{"formula": "Ba3CaMg2B3O9F3", "sg": "R3", "xc": "SevenNet-0 (machine-learned potential)", "elastic constant C44 [GPa]": 25.02, "Poisson's ratio (Hill average)": 0.353, "longitudinal speed of sound in a polycrystal [km/s]": 5.149, "transverse speed of sound in a polycrystal [km/s]": 2.455, "elastic Debye temperature [K]": 336.5}
{"formula": "TiSiO4 (titanium orthosilicate)", "sg": "P21", "xc": "DFT-r2SCAN", "remark": "doubtful", "hole mass (harmonic mean over directions) [m_e]": 1.691}